{"compound": "InGaZnO₄ with an amorphous structure", "system": "O atom (bonded to 1 In, 1 Ga and 2 Zn; 2.70 Å from the defect) at an O vacancy (charge +2; the missing O was bonded to 2 In, 1 Ga and 1 Zn; nearest metals Ga at 2.2 Å, Zn at 2.4 Å, In at 2.4 Å, In at 3.0 Å and Zn at 3.4 Å)", "method": "HSE06 on r²SCAN geometries", "remark": "such values missed their lab check; a learned potential made the glass; the sign means little, as η is near 1", "¹⁷O QCC (C_Q) [MHz]": -3.26}